{"compound": "CdRb2Cl2Br2", "space_group": "I4/mmm, No. 139", "method": "PET-OMat-S+D3(BJ) (machine-learned potential)", "frequency of the lowest Γ-point optical mode (negative values denote imaginary frequencies) [cm-1]": 40.90}
{"compound": "GaBa2", "space_group": "I4/mcm, No. 140", "method": "PET-MAD-S 1.6 (machine-learned potential)", "V/N [Å³/atom]": 44.0}
{"compound": "ordered In0.6Ga0.4Sb", "space_group": "R3m, No. 160", "method": "GGA-PBEsol", "formation enthalpy [eV per atom]": -0.07}
{"compound": "BaZnInSn", "space_group": "R3m", "method": "GGA-PBEsol", "V/N [Å³/atom]": 29.1}
{"compound": "Pd6GeSi2", "space_group": "P-6, No. 174", "method": "r²SCAN", "formation enthalpy [eV per atom]": -0.65}
{"compound": "Ca4H6BrCl", "space_group": "C2/m, No. 12", "system": "under biaxial strain of -0.75% in the (010) plane", "method": "GGA-PBEsol", "frequency of the lowest Γ-point optical mode (negative values denote imaginary frequencies) [cm-1]": 99.61, "mean high-frequency relative permittivity": 5.105, "orientationally averaged refractive index in the long-wavelength limit": 2.259}
{"compound": "CdSrOTe", "space_group": "P6_3mc, No. 186", "method": "GGA-PBEsol", "formation enthalpy [eV per atom]": -1.51}
{"compound": "In4AlN5", "space_group": "R3m", "method": "GFN1-xTB (tight binding)", "V/N [Å³/atom]": 16.4}
{"compound": "SnLaZn", "space_group": "I4/mmm, No. 139", "method": "GGA-PBEsol", "formation enthalpy [eV per atom]": -0.54}
{"compound": "rock salt MgSe", "space_group": "Fm-3m, No. 225", "system": "-3% [111] uniaxial strain", "method": "GGA-PBEsol", "total energy per atom referenced to zero strain [meV atom⁻¹]": 6.547, "uniaxial stress σ (positive in tension) [GPa]": -3.159}
{"compound": "SbAsTe3", "space_group": "C2/m", "method": "r2SCAN+D3(BJ)", "formation enthalpy [eV per atom]": -0.05}
{"compound": "Zn2PdZr3", "space_group": "P4/mmm, No. 123", "method": "MACE-MPA-0 (machine-learned potential)", "Hill-averaged shear modulus G_H [GPa]": 35.34, "Young's modulus E in the Hill approximation [GPa]": 95.20, "second-order elastic constant C11 [GPa]": 133.5, "second-order elastic constant C12 [GPa]": 100.3, "second-order elastic constant C13 [GPa]": 90.88, "second-order elastic constant C33 [GPa]": 111.9}